{"compound": "SrYF5", "space_group": "P4/mmm", "system": "on the lattice of SrLaF5", "method": "DFT (r2SCAN)", "electron band mass [m_0]": 0.64}
{"compound": "CsBe4As3", "space_group": "P4/mmm", "method": "DFT (r2SCAN)", "electron band mass [m_0]": 0.36}
{"compound": "MgZnPbTiO6", "space_group": "R3", "method": "DFT (r2SCAN)", "remark": "doubtful", "electron band mass [m_0]": 0.53}
{"compound": "KBaAgHfS4", "space_group": "P-42c", "method": "DFT (r2SCAN)", "electron band mass [m_0]": 1.06}